Simulation summary

Crystal	System	Method	Remark	Result
gas-phase protolysis Hf(N(CH3)2)3Cp + CH3OH → Hf(N(CH3)2)3(CH3O) + CpH	-	transition-state theory with Eckart tunneling on r2SCAN-D4//ωB97X-D3(BJ)	the same calculation in ωB97M-V missed its lab check on rates; part of the path wasn't followed, so the barrier may be higher	base-10 logarithm of the limiting high-pressure rate constant k_∞ in cm³ molecule⁻¹ s⁻¹ at 100 °C -19.1; base-10 logarithm of the limiting high-pressure rate constant k_∞ in cm³ molecule⁻¹ s⁻¹ at 200 °C -18.3; base-10 logarithm of the limiting high-pressure rate constant k_∞ in cm³ molecule⁻¹ s⁻¹ at 300 °C -17.7; base-10 logarithm of the limiting high-pressure rate constant k_∞ in cm³ molecule⁻¹ s⁻¹ at 400 °C -17.2
4H-silicon carbide	Ta_Si, 4H polytype, charge 0, spin 1/2, on the quasi-cubic site of Si, about C1 symmetry, nucleus: Si with 4 C at 1.85 to 1.89 Å, 3.15 Å from the atom with the most spin, mean of 2 alike	hybrid DFT (HSE06)	not fully relaxed; the isotropic part lacks core polarization	²⁹Si Fermi contact term -53.4 MHz; ²⁹Si dipolar hyperfine coupling T (A∥ = a_iso + 2T) -2.64 MHz